First-principles data

Crystal  Symmetry  Case  Functional  Remark  Result
K2NaAs  P63/mmc  -  hybrid DFT (HSE06)  -  magnetic moment 0.00 μB per atom
HfTiRuIr  Cmcm  -  OFR2  -  average volume per atom 16.0 Å3/atom
Be13Al2Si13P28  P1  -  LAK  -  formation energy from the elements -0.45 eV per atom
aluminum vanadate (AlVO4)  I-43d  -  DFT (r2SCAN)  with most of the surface rearranged  ⟨γ⟩_Wulff 0.90 J m⁻²; area fraction of the dominant facet family in the Wulff shape 47 %; degree of flatness of the equilibrium particle shape 1; elongation of the equilibrium crystal shape 1; sphericity of the equilibrium crystal shape 0.96; formation energy E_f of 5 nm NPs -2.689 eV per atom
Hf2Zn2GeSi(120) slab  Pmn21  -  DFT (r2SCAN)  -  surface energy 1.31 J m⁻²
Ac3Ge2C12  P-3m1  -  r2SCAN+D4  -  average volume per atom 15.4 Å3/atom
Bi2W2O9  Pbcn  -  DD-r2SCANH with spin-orbit coupling  -  DD-r2SCANH minimum direct gap minus fundamental gap 0.08 eV
Mg13AlTe7Se7  R3  -  HSEsol  -  formation energy from the elements -1.11 eV per atom
Mg2CdSe3  P-3m1  -  DFT (r2SCAN)  -  average volume per atom 21.3 Å3/atom
LaRh2P2  I4/mmm  H interstitial defect (H_i)  DFT (r2SCAN)  -  single-atom hydrogen binding energy in the host -1.00 eV; excess volume of the cell with one added H atom over the pristine cell 8.0 Å^3; difference in total cell magnetic moment (with minus without one interstitial H atom) 0.06 Bohr magnetons
Cu(BF4)F2  C2/m  -  r2SCAN+rVV10  -  formation energy from the elements -2.33 eV per atom
BaAl2Te4  P2/m  -  r2SCAN+rVV10  -  shear elastic modulus 16 GPa; Young's modulus (Y) 40 GPa